[PBE] CsSbF6 (R-3) (remark: without LO-TO splitting): top zone-centre optical mode = 565 cm⁻¹
[PBEsol] MnZn₃ (Pm3̄m) (remark: not the ground state; without LO-TO splitting): top zone-centre optical mode = 247 cm⁻¹